{"compound": "RbCuSeTe2", "space_group": "No. 15", "method": "r²SCAN", "mean bond length between the Cu site and its 2 nearest neighbours [Å]": 2.563}
{"compound": "Ba2CuAuO4", "space_group": "No. 12", "method": "GGA-PBEsol", "mean bond length between the Cu site and its 2 nearest neighbours [Å]": 1.820}